Calculations on a C-for-As substitution (CAs) in gallium arsenide (GaAs) (μ_i = μ_i(pure element) for every species) with DFT-HSE06 (remark: not checked against measurements) yield a formation energy with Fermi level in mid gap of 2.53 eV, a most stable charge with Fermi level in mid gap of -1 e and a formation energy with Fermi level at valence band top (charge -1) of 3.21 eV.

Calculations on an In atom (neighbours O at 2.14, 2.16, 2.18, 2.19, 2.27 and 2.28 Å; nearest metal Zn at 3.24 Å; 4.91 Å from the defect) at an O vacancy (charge +1; the missing O was bonded to 3 In; nearest metals In at 2.1 Å, In at 2.3 Å, In at 3.0 Å, Zn at 3.4 Å and Zn at 3.4 Å) in amorphous multicomponent oxide with In, Ga and Zn cations in a mole ratio of 3:1:2 with DFT-r2SCAN (remark: not checked against measurements; a learned potential made the glass; it may ionize in a larger cell; this method's Ga and In couplings were 30 to 70% too small in two measured radicals; the isotropic part lacks core polarization; this form is never the stable one in HSE06) yield an isotropic ¹¹⁵In hyperfine coupling of 104 MHz, a principal ¹¹⁵In hyperfine value (smallest in size) of 102 MHz, a principal ¹¹⁵In hyperfine value (middle in size) of 102 MHz and a principal ¹¹⁵In hyperfine value (largest in size) of 107 MHz.

With r2SCAN ΔSCF on r2SCAN+rVV10 geometries, we obtain for a C atom (in C8H14HfNO; bonded to 3 H and O) of the adsorbed product of the step O-Hf(C5H5)(NMe2)2* + MeOH → O-Hf(C5H5)(NMe2)(OMe)* + HNMe2 (earlier: HfCp(NMe2)3 binds at O-H and loses NMe2 as HNMe2) on low-cristobalite SiO₂ (101) facet terminated by single silanols at 4.9/nm² (θ = 0.61 nm⁻²) (remark: its lab check passed, but had no case like this; the product may have lower forms) a core-level C 1s binding energy (from the vacuum level of the adsorbate-free surface, calibrated to one measured line) of 291.98 eV.

Calculations on Gd-doped wurtzite Ga₀.₇₅Sc₀.₂₅N with Gd on 12.5% of cation sites (fully relaxed, one Ga₃₀Sc₁₂Gd₆N₄₈ SQS, uniform switching through the layered hexagonal (P6_3/mmc) structure) with DFT (LDA) (remark: the same calculation in r2SCAN+rVV10 missed its lab check; real films switch at far lower fields) yield an intrinsic coercive field from the path's steepest slope (forward) of 17.7 MV/cm and an intrinsic coercive field from the path's steepest slope (backward) of 17.9 MV/cm.